First-principles data

| Crystal | Symmetry | System | experimental value | Method | Remark | Result |
|---|---|---|---|---|---|---|
| cubic TiMnRhGe (titanium manganese rhodium germanide) | F-43m, cubic | - | - | optB88-vdW | - | frequency of the lowest Γ-point optical mode (negative values denote imaginary frequencies) 205.0 cm-1 |
| cubic Ca<sub>2</sub>Sn | - | - | Ca2Sn (Pnma): band gap = 0.9 eV (298 K, from conductivity slope or optical absorption edge, not stated which) | SCAN | - | theoretical band gap 0.9 eV |
| tetragonal NiPdAu<sub>2</sub>Sb<sub>8</sub> (nickel palladium gold antimonide) | I4/mmm, tetragonal | - | - | HSEsol | without LO-TO splitting | ω<sub>max</sub>(Γ) 149 cm-1 |
| CrB-type SiZr | - | -1.2% [010] uniaxial strain | - | PET-OMat-S (machine-learned potential) | - | frequency of the lowest Γ-point optical mode (negative values denote imaginary frequencies) 151.9 cm-1 |
| trigonal Pb<sub>5</sub>ZnS<sub>6</sub> (lead zinc sulfide) | P-3m1, trigonal | same cell size and shape as Pb<sub>5</sub>CdS<sub>6</sub> | - | HSE06 hybrid DFT | - | mean nearest-neighbour (NN) spacing 2.920 Å; Zn-site bond length averaged over the 6 nearest neighbours 2.726 Å |
| tetragonal LaRuZnB<sub>2</sub> (lanthanum ruthenium zinc boride) | I-4m2, tetragonal | - | - | DFT-LDA | - | electronic DOS in a window of about ±0.2 eV centered on the Fermi energy 0.661 states/eV per atom |
| SnSi5 | I-4m2 | at 4.5 GPa | - | r2SCAN meta-GGA | - | frequency of the lowest Γ-point optical mode (negative values denote imaginary frequencies) 85.92 cm-1; κ<sub>l</sub>,avg (300 K) 50.34 W/(m K); lattice thermal conductivity perpendicular to the c axis at room temperature 58.39 W/(m K); direction-averaged lattice contribution to the thermal conductivity at room temperature with every element isotopically pure 55.07 W/(m K) |
| chalcopyrite BCuSe<sub>2</sub> | - | +3% [110] uniaxial strain | - | DFT (PBEsol) | - | strain energy E<sub>s</sub> 6.312 meV atom⁻¹; uniaxial tensile stress (negative in compression) 3.966 GPa |
| Ba2PtH4 | I4/mmm | - | - | BLYP+D3(BJ)-ATM | - | theoretical minimum direct band gap 1.950 eV |
| monoclinic Ag<sub>3</sub>AlGa<sub>2</sub>O<sub>6</sub> (silver aluminum gallium oxide) | C2/m, monoclinic | - | - | vdW-DF2 | - | mixing enthalpy with respect to R-3m AgAlO<sub>2</sub> and R-3m AgGaO<sub>2</sub> 3.578 meV atom⁻¹ |
| triclinic Mn<sub>3</sub>HgTe<sub>4</sub> (manganese mercury telluride) | P1, triclinic | -3% [010] uniaxial strain | - | PET-OMat-S (machine-learned potential) | - | atomic volume 33 Å3/atom |
| trigonal Cu<sub>2</sub>ZrAs<sub>2</sub> (copper zirconium arsenide) | P-3m1, trigonal | - | - | DFT (PBEsol) | - | frequency of the lowest Γ-point optical mode (negative values denote imaginary frequencies) 81.14 cm-1 |
| rhombohedral ScAl<sub>3</sub>N<sub>4</sub> (scandium aluminum nitride) | R3m, rhombohedral | +1.5% (0001) biaxial strain, out-of-plane dimension fixed | - | HSE06 hybrid DFT | - | theoretical minimum direct band gap 4.453 eV |
| B2 AlIr | - | +2.25% (110) biaxial strain, out-of-plane dimension fixed | - | MACE-MPA-0 (machine-learned potential) | - | frequency of the lowest Γ-point optical mode (negative values denote imaginary frequencies) 200.8 cm-1 |
| triclinic Br<sub>5</sub>ClIn<sub>2</sub>Tl<sub>2</sub> | P1, triclinic | - | - | r2SCAN meta-GGA | - | atomic volume 36 Å3/atom |
| triclinic Ga<sub>2</sub>MgSe<sub>2</sub>Te<sub>2</sub> | P1, triclinic | - | - | r2SCAN meta-GGA | doubtful | reciprocal of the direction-averaged inverse hole effective mass 0.423 m0 |
| tetragonal ScBiV<sub>2</sub>O<sub>8</sub> (scandium bismuth vanadium oxide) | I-4m2, tetragonal | - | - | evGW0@PBEsol | - | theoretical band gap 4.4 eV |
| HfV2SSe5 | P3m1 | - | - | PET-OMat-S (machine-learned potential) | doubtful: it includes the strain energy of another functional's geometry | E<sub>f</sub> -0.9 eV per atom |
| Zn2GeSiSb3P | P1 | - | - | PET-OMAD-S (machine-learned potential) | - | G<sub>VRH</sub> 29.85 GPa; VRH Young's modulus 76.46 GPa; ν<sub>VRH</sub> 0.281; polycrystalline longitudinal sound velocity 4.347 km/s; polycrystalline transverse sound velocity 2.401 km/s; Debye temperature (elastic) 271.8 K |
| monoclinic Ba<sub>2</sub>O<sub>6</sub>PbPt<sub>2</sub>Sr | Cm, monoclinic | biaxially strained by -1.6% in the (010) plane | - | HSE06 hybrid DFT | - | cell parameter a 13.44 Å; lattice parameter b 4.034 Å; lattice parameter c 7.432 Å; theoretical density 9.057 g cm⁻³; mean nearest-neighbour (NN) spacing 2.193 Å; shortest O–neighbor distance in the first coordination shell 2.025 Å |
| orthorhombic Li<sub>4</sub>ZnCuAl<sub>2</sub> intermetallic | Cmmm, orthorhombic | - | - | DFT-LDA | - | electronic DOS in a window of about ±0.2 eV centered on the Fermi energy 0.307 states/eV per atom |
| tetragonal BeLi<sub>2</sub>SiTe<sub>4</sub> | I-4, tetragonal | 2 GPa | - | r2SCAN meta-GGA | - | atomic volume 26 Å3/atom |
| trigonal DyGeTe<sub>3</sub> | P-31m, trigonal | - | - | HSE06+D3(BJ) | - | spin polarization ratio near the Fermi energy -84.26 %; maximum spin magnetic moment on a single atom 4.756 μB |
| NaCuSe | P63/mmc | - | - | DFT (PBEsol) | doubtful: the gap is so narrow that the bands may be inverted | electron effective mass m* 0.05 m0 |
| trigonal Sr<sub>2</sub>Ni<sub>3</sub> intermetallic | P-3m1, trigonal | - | - | DFT (PBEsol) | - | elastic constant C<sub>33</sub> 50.18 GPa; elastic constant C<sub>44</sub> 5.30 GPa; ν<sub>VRH</sub> 0.295 |
| triclinic AsNbP<sub>3</sub>Ta | P1, triclinic | - | - | HSE06 hybrid DFT | - | mixing enthalpy with respect to Cm TaNbAs<sub>4</sub> and Cm TaNbP<sub>4</sub> 7.676 meV atom⁻¹ |
| tetragonal SrMg<sub>2</sub>Y intermetallic | P4/mmm, tetragonal | - | - | MACE-MPA-0 (machine-learned potential) | - | frequency of the lowest Γ-point optical mode (negative values denote imaginary frequencies) 76.26 cm-1 |
| HfSiCSn | R3m | - | - | DFT (PBEsol) | - | atomic volume 18 Å3/atom |
| monoclinic Li<sub>3</sub>Tl<sub>2</sub>Br<sub>5</sub> (lithium thallium bromide) | C2/m, monoclinic | biaxially strained by +0.5% in the (001) plane | - | DFT (PBEsol) | - | strain energy E<sub>s</sub> 0.163 meV atom⁻¹; mean biaxial stress (tension positive) 0.195 GPa |
| tetragonal MgAg$_2$SiTe$_4$ | I$\bar{4}$, no. 82 | - | - | WC | - | electron effective mass m* 0.10 m0 |
| orthorhombic WNbSi (tungsten niobium silicide) | Pmmn, orthorhombic | - | - | optB88-vdW | - | electronic DOS in a window of about ±0.2 eV centered on the Fermi energy 0.553 states/eV per atom |
| rhombohedral CdIn<sub>4</sub>P<sub>4</sub>Se | R3m, rhombohedral | - | - | M08-HX | - | theoretical minimum direct band gap 3.387 eV |